Computed values

At the PBEsol level, a gallium atom occupying an indium lattice site (Ga$_{In}$) (11-fold site) in Au$_7$In$_6$Sn$_2$ (#146) (1/12 substitution) shows a D(E) averaged from about 0.4 eV below to about 0.4 eV above E$_F$ of 0.373 states/eV per atom.
At the PBEsol level, ScZrFeSiGe (#8) shows an average volume per atom of 16.0 A^3/atom.
At the HSE06 level, a neutral Si vacancy in LaAl2Si2 (P-3m1) (45-atom cell) shows a D(E) averaged from about 0.4 eV below to about 0.4 eV above E$_F$ of 0.327 states/eV per atom.
At the HSE06 level, a neutral platinum-on-manganese antisite defect (Pt$_{Mn}$) (site 2 of 2) in Mn$_3$PtN (#115) (40 atoms/cell) shows a D(E) averaged from about 0.4 eV below to about 0.4 eV above E$_F$ of 0.235 states/eV per atom, a spin polarisation near the Fermi level of -1.74 %, a total magnetization of the cell of 4.822 μ_B and a largest single-site spin moment (m$_{max}$) of 3.764 μ_B.
At the HSE06 level, a neutral tungsten-on-niobium antisite defect (W$_{Nb}$) (site 1 of 5) in Nb$_{14}$WZn (#123) (32-atom supercell, referenced to the pure elements) (remark: doubtful: it includes the strain energy of another functional's geometry) shows an E$_f$ of 0.05 eV.
According to HSE06, an iron atom occupying a rhodium lattice site (Fe$_{Rh}$) in BaRh$_2$P$_2$ (#139) (1/10 substitution) has a ΔE$_{sub}$ of 1.63 eV.
At the r2SCAN level, a phosphorus atom occupying an oxygen lattice site (P$_{O}$) in Fe$_2$O$_3$ (#167) (1/24 substitution) shows a D(E) averaged from about 0.4 eV below to about 0.4 eV above E$_F$ of 0.294 states/eV per atom, a spin polarisation near the Fermi level of -91.04 % and a largest single-site spin moment (m$_{max}$) of 3.968 μ_B.
At the MS-PBEl level, a neutral selenium monovacancy (V$_{Se}$) (next to 2 Ti and 1 W) in W$_2$TiMoSe$_8$ (#25) (24 atoms/cell) (remark: doubtful: the average over energy may be far from the value at the Fermi level itself, and can even change the other way) shows a D(E) averaged from about 0.4 eV below to about 0.4 eV above E$_F$ of 0.160 states/eV per atom.
At the HSE06 level, a (010)-oriented YScInN$_3$ surface (#59) (7.1 Å thin film) shows a computed energy band gap of 2.24 eV.
At the HSE06+D3 level, an ultrathin sheet of InGa$_2$Te$_2$Se (#8) (1 monolayer) shows a cleaving energy of 0.18 J/m².
According to r2SCAN+SOC, the neutral boron interstitial (B$_{i}$) in Y$_3$Au$_2$Al (#123) (24 atoms/cell) has a D(E) averaged from about 0.4 eV below to about 0.4 eV above E$_F$ of 0.515 states/eV per atom.
At the HSE06 level, a neutral native gallium interstitial (Ga$_{i}$) in InCrGaF$_6$ (#5) (27 atoms/cell) shows a maximum atomic displacement in the host lattice of 1.651 Å.